Crystal; Symmetry; Theory; Electron effective mass [m0]
TcO(SO4); C2/c; DFT (r2SCAN); 3.60
C14H12N4PbS2; Pc; r2SCAN+rVV10; 5.00
Ag2PtCl2F4; C2/m; DFT (r2SCAN); 1.10
Ca3Co2O7; Cc; r2SCAN+U; 4.80
BaYCo4O7; Cmc21; r2SCAN+U; 17.00
GaGeAsS; P3m1; r2SCAN+rVV10; 0.29
AlW4Se8; F-43m; DFT (r2SCAN); 3.40
Cs2FeAlSe4; C2; r2SCAN+rVV10; 24.00